DFT results

compound  space group  system  theory  result
Rh3Cu2Ag2  I4mm  -  PBEsol+DMFT  largest long-lived d-shell local moment in the paramagnetic state 0.256 μ_B; instantaneous d-shell moment (maximum over sites) 1.292 μ_B; mass enhancement m*/m 1.268
hexagonal Ge2 Ni1 Zr6  P-62m, hexagonal  -  PBEsol+DMFT  largest long-lived d-shell local moment in the paramagnetic state 0.047 μ_B; instantaneous d-shell moment (maximum over sites) 1.073 μ_B; mass enhancement m*/m 1.017
orthorhombic Co3 Mo1 W2  Pmm2, orthorhombic  -  PBEsol+DMFT  largest long-lived d-shell local moment in the paramagnetic state 0.372 μ_B; instantaneous d-shell moment (maximum over sites) 1.752 μ_B; mass enhancement m*/m 1.439
B11 TiAg  P4/nmm, tetragonal  -  PBEsol+DMFT  largest long-lived d-shell local moment in the paramagnetic state 0.087 μ_B; instantaneous d-shell moment (maximum over sites) 1.670 μ_B; mass enhancement m*/m 1.123
tetragonal Al1 Co4 Ga1 Ti2  P4/mmm, tetragonal  -  PBEsol+DMFT  largest long-lived d-shell local moment in the paramagnetic state 0.292 μ_B; instantaneous d-shell moment (maximum over sites) 1.595 μ_B; mass enhancement m*/m 1.555
trigonal Co2 F6 Mg1  P-31m, trigonal  -  PBEsol+DMFT  largest long-lived d-shell local moment in the paramagnetic state 2.923 μ_B; instantaneous d-shell moment (maximum over sites) 2.936 μ_B
monoclinic Ba1 La1 Ni1 O6 Sb1  Cm, monoclinic  pressurized to 4 GPa  PBEsol+DMFT  largest long-lived d-shell local moment in the paramagnetic state 1.860 μ_B; instantaneous d-shell moment (maximum over sites) 1.900 μ_B
orthorhombic Ge2 Nb1 Ta1 Zr2  Immm, orthorhombic  ε_biax = -1.2% in the (001) plane  PBEsol+DMFT  largest long-lived d-shell local moment in the paramagnetic state 0.069 μ_B; instantaneous d-shell moment (maximum over sites) 1.690 μ_B; mass enhancement m*/m 1.023
Mg2ZrMoN4  P2/m  -  PBEsol+DMFT  largest long-lived d-shell local moment in the paramagnetic state 0.464 μ_B; instantaneous d-shell moment (maximum over sites) 1.776 μ_B; mass enhancement m*/m 1.327
AgNiS2  P63/mmc  +1.5% biaxial strain in the (0001) plane  PBEsol+DMFT  largest long-lived d-shell local moment in the paramagnetic state 0.311 μ_B; instantaneous d-shell moment (maximum over sites) 1.156 μ_B; mass enhancement m*/m 1.406
Nb (niobium metal)  -  -  PBEsol+DMFT  largest long-lived d-shell local moment in the paramagnetic state 0.162 μ_B; instantaneous d-shell moment (maximum over sites) 1.745 μ_B; mass enhancement m*/m 1.120
trigonal C2 Pb2 Ti1 Zr3  P3m1, trigonal  -  PBEsol+DMFT  largest long-lived d-shell local moment in the paramagnetic state 0.111 μ_B; instantaneous d-shell moment (maximum over sites) 1.569 μ_B; mass enhancement m*/m 1.042
Ti3SiO  Cmcm  -  PBEsol+DMFT  largest long-lived d-shell local moment in the paramagnetic state 0.110 μ_B; instantaneous d-shell moment (maximum over sites) 1.613 μ_B; mass enhancement m*/m 1.206
tetragonal Mn1 Ni6 Zr1  P4/mmm, tetragonal  -  PBEsol+DMFT  largest long-lived d-shell local moment in the paramagnetic state 3.602 μ_B; instantaneous d-shell moment (maximum over sites) 3.749 μ_B
orthorhombic Co3 Cu1 Ni3 Pt1  Fmmm, orthorhombic  -  PBEsol+DMFT  largest long-lived d-shell local moment in the paramagnetic state 1.399 μ_B; instantaneous d-shell moment (maximum over sites) 1.792 μ_B; mass enhancement m*/m 3.357
trigonal Nb1 S2 Se2 Sn1  P-3m1, trigonal  ε_biax = +1% in the (0001) plane  PBEsol+DMFT  largest long-lived d-shell local moment in the paramagnetic state 0.213 μ_B; instantaneous d-shell moment (maximum over sites) 1.714 μ_B; mass enhancement m*/m 1.163
Ta3MoN2  P3m1  -1.5% biaxial strain in the (0001) plane  PBEsol+DMFT  largest long-lived d-shell local moment in the paramagnetic state 0.158 μ_B; instantaneous d-shell moment (maximum over sites) 1.777 μ_B; mass enhancement m*/m 1.067
HfTaCoSi2  I-4m2  -  PBEsol+DMFT  largest long-lived d-shell local moment in the paramagnetic state 0.475 μ_B; instantaneous d-shell moment (maximum over sites) 1.494 μ_B; mass enhancement m*/m 1.328
trigonal Ba1 Fe1 O8 S2  P-3m1, trigonal  uniaxial [0001] strain of -0.75%  PBEsol+DMFT  largest long-lived d-shell local moment in the paramagnetic state 3.870 μ_B; instantaneous d-shell moment (maximum over sites) 3.887 μ_B
Hf2VC2N  Imm2  on the lattice of Hf2NbC2N  PBEsol+DMFT  largest long-lived d-shell local moment in the paramagnetic state 0.486 μ_B; instantaneous d-shell moment (maximum over sites) 1.857 μ_B; mass enhancement m*/m 1.400
tetragonal Co1 Ni3  I4/mmm, tetragonal  -  PBEsol+DMFT  largest long-lived d-shell local moment in the paramagnetic state 1.376 μ_B; instantaneous d-shell moment (maximum over sites) 1.784 μ_B; mass enhancement m*/m 2.895
tetragonal Fe2 Se4 Sr1  I4/m, tetragonal  ε_biax = +1.6% in the (001) plane  PBEsol+DMFT  largest long-lived d-shell local moment in the paramagnetic state 1.104 μ_B; instantaneous d-shell moment (maximum over sites) 2.094 μ_B; mass enhancement m*/m 2.352
rhombohedral Co9 Cu1 Nb1 W1  R3m, rhombohedral  -  PBEsol+DMFT  largest long-lived d-shell local moment in the paramagnetic state 0.715 μ_B; instantaneous d-shell moment (maximum over sites) 1.738 μ_B; mass enhancement m*/m 1.952
trigonal Hf2 Se3 Te3 V1  P3m1, trigonal  -  PBEsol+DMFT  largest long-lived d-shell local moment in the paramagnetic state 1.502 μ_B; instantaneous d-shell moment (maximum over sites) 2.253 μ_B; mass enhancement m*/m 2.495